First-principles data

crystal	symmetry	case	method	remark	result	expt.
Sc2GeTe3Se	R3m	-	r²SCAN	-	ΔEf -1.08 eV atom⁻¹	-
NbV3O10	P-4m2	-	r2SCAN+rVV10	-	ΔEf -2.52 eV atom⁻¹	-
chalcopyrite MgSnSb2	-	-	r²SCAN	-	theoretical density 4.61 g/cm³; decomposition energy (negative if stable) 6 meV atom⁻¹; crystal binding energy relative to isolated atoms 2.73 eV atom⁻¹	-
HfRu2Ir2Ga3	R3m	-	r2SCAN+rVV10	-	rigidity modulus 106 GPa; Young's modulus (Y) 278 GPa	-
YRe4Si2	Cmmm	-	r2SCAN+rVV10	-	theoretical density 12.86 g/cm³; decomposition energy (negative if stable) 38 meV atom⁻¹; crystal binding energy relative to isolated atoms 7.04 eV atom⁻¹; total DOS at the Fermi energy 0.64 per eV per atom	-
HfSiTe3	R-3	-	vdW-DF3-opt2	-	volume 28.8 Å³/atom	-
Ga2OF4	P-1	temperature: 300	Boltzmann equation in the hybrid HSE06	-	orientation-averaged phonon thermal conductivity at 300 K calculated with the HSE06 hybrid functional 1.86 W/m-K; κL along the lowest-κ direction at 300 K (HSE06, BTE) 1.20 W/m-K; lattice thermal conductivity anisotropy ratio κ_max/κ_min at 300 K (BTE, HSE06) 2.34; mean phonon Γ/ω (HSE06, 300 K) 6.9 %; relative coherence contribution to the lattice thermal conductivity at 300 K (BTE, HSE06) 35.00 %	-
Hg5S4O14	C2	-	the Bethe-Salpeter equation (on r2SCAN's bands)	-	BSE binding energy of the lowest singlet exciton 0.542 eV; singlet–triplet energy gap ΔEST 417.0 meV; oscillator strength of the first bright exciton along its strongest polarization direction 7.0 per nm³; total oscillator strength of the lowest bright exciton 2.32 per nm³; splitting between the lowest singlet and the first non-dark singlet 0.000 meV; energy separation from S1 to the first bright excitonic state 0.000 meV	-
TiMn2 Laves phase	-	-	r2SCAN, from the optical spectrum	-	Drude plasma frequency 2.01 eV	-
CsCuGeSe3(012) surface	Fddd	-	r²SCAN	perhaps lowered by a distortion	E_surf 0.09 J/m2	-
GaP	Pnnm	temperature: 300, bands: hse06, carriers: holes, doping: 19	strained cells' stresses (r2SCAN)	-	longitudinal modulus M passed to AMSET 154 GPa	-
4H-Ge	P63/mmc	(10-10) surface	r²SCAN	-	E_surf 1.07 J/m2	Ge (Fd-3m): surface energy = 1.06 J/m² ({111} implied)